## intermetallic Ca2Zn10Al in Pnnm
DFT (r2SCAN) results
NN Zn–Zn separation: 2.30 Å
shortest Zn–Al bond length: 2.41 Å
shortest Ca–Zn bond length: 2.98 Å

## intermetallic RhCu2Al4 in Cmmm
DFT (r2SCAN) results
shortest Cu–Al bond length: 2.53 Å
shortest Rh–Al bond length: 2.53 Å

## LaRhPdIn in P-6m2
DFT (r2SCAN) results
shortest Rh–In bond length: 2.72 Å
shortest Pd–In bond length: 2.78 Å
shortest La–Rh bond length: 2.99 Å
shortest La–Pd bond length: 3.10 Å

## K2PdH2F8 in P2_1/c
DFT (r2SCAN) results
shortest H–F bond length: 0.96 Å
shortest Pd–F bond length: 1.91 Å
shortest K–F bond length: 2.65 Å

## AcRhPO in P4/nmm
DFT (r2SCAN) results
shortest Rh–P bond length: 2.36 Å
shortest Ac–O bond length: 2.45 Å

## sodium magnesium scandium chloride NaMgScCl6 in P-31c
r2SCAN+rVV10 results
shortest Mg–Cl bond length: 2.49 Å
shortest Sc–Cl bond length: 2.49 Å
shortest Na–Cl bond length: 2.79 Å

## Cr3Fe3GeAs2 in P-62m
DFT (r2SCAN) results
shortest Fe–As bond length: 2.40 Å
shortest Fe–Ge bond length: 2.44 Å
shortest Cr–Ge bond length: 2.60 Å

## calcium lead uranium oxide Ca2PbUO6 in R3
DFT (r2SCAN) results
shortest U–O bond length: 2.09 Å
shortest Ca–O bond length: 2.30 Å
shortest Pb–O bond length: 2.43 Å

## barium manganese titanium oxide BaMn2Ti2O7 in Imm2
r2SCAN+U results
shortest Ti–O bond length: 1.79 Å
shortest Mn–O bond length: 2.07 Å
shortest Ba–O bond length: 2.69 Å

## intermetallic IrCu2Zn in I-4m2
DFT (r2SCAN) results
NN Cu–Cu separation: 2.59 Å
shortest Ir–Cu bond length: 2.59 Å
shortest Ir–Zn bond length: 2.59 Å

## intermetallic AgZn4Sn in F-43m
DFT (r2SCAN) results
NN Zn–Zn separation: 2.60 Å
shortest Ag–Zn bond length: 3.07 Å
shortest Zn–Sn bond length: 3.07 Å

## intermetallic Ca6Pd3Cu in P2_1/m
DFT (r2SCAN) results
shortest Pd–Cu bond length: 2.60 Å
NN Pd–Pd separation: 2.82 Å
shortest Ca–Pd bond length: 2.85 Å

## Rb2B4O7 in P-1
DFT (r2SCAN) results
shortest B–O bond length: 1.36 Å
shortest Rb–O bond length: 2.75 Å

## strontium zinc fluoride SrZnF6 in P-1
DFT (r2SCAN) results
shortest Zn–F bond length: 1.92 Å
NN F–F separation: 1.96 Å
shortest Sr–F bond length: 2.51 Å

## calcium zirconium tungsten oxide CaZrWO6 in P-31c
DFT (r2SCAN) results
shortest W–O bond length: 1.92 Å
shortest Zr–O bond length: 2.09 Å
shortest Ca–O bond length: 2.40 Å

## La7VO7Se5 in Cmcm
DFT (r2SCAN) results
shortest V–O bond length: 1.96 Å
shortest La–O bond length: 2.32 Å
shortest V–Se bond length: 2.71 Å
shortest La–Se bond length: 3.08 Å

## cesium barium vanadium selenide CsBaVSe4 in P2_1/m
r2SCAN+rVV10 results
shortest V–Se bond length: 2.25 Å
shortest Ba–Se bond length: 3.27 Å
shortest Cs–Se bond length: 3.63 Å

## calcium gold germanide CaAu6Ge2 in P4/mmm
DFT (r2SCAN) results
NN Ge–Ge separation: 2.45 Å
shortest Au–Ge bond length: 2.55 Å
NN Au–Au separation: 2.91 Å
shortest Ca–Au bond length: 3.31 Å

## gold scandium nitride AuSc3N2 in P6_3/mmc
DFT (r2SCAN) results
shortest Sc–N bond length: 2.20 Å
shortest Au–Sc bond length: 2.93 Å

## hafnium cobalt arsenide Hf2CoAs in P2_1/m
DFT (r2SCAN) results
shortest Co–As bond length: 2.43 Å
shortest Hf–Co bond length: 2.61 Å

## tetragonal Fe3B in I-4
DFT (r2SCAN) results
shortest Fe–B bond length: 2.12 Å

## Cs2BaCdBi2 in Pmc21
r2SCAN+rVV10 results
shortest Cd–Bi bond length: 3.09 Å
shortest Ba–Bi bond length: 3.55 Å
shortest Cs–Bi bond length: 3.65 Å

## ordered ScRhGa1.5Al0.5 in Cm
DFT (r2SCAN) results
shortest Rh–Al bond length: 2.49 Å
shortest Rh–Ga bond length: 2.52 Å
shortest Sc–Rh bond length: 2.67 Å

## Zr5Si4 in P63/mcm
DFT (r2SCAN) results
shortest Zr–Si bond length: 2.63 Å
NN Zr–Zr separation: 2.83 Å